{"formula": "Ca3Sn", "sg": "Pm-3m", "xc": "r2SCAN", "volume [Å^3/atom]": 31.2}
{"formula": "Ga5P2As2Sb", "sg": "R3m, no. 160", "case": "6 GPa", "xc": "r2SCAN", "volume [Å^3/atom]": 21.3}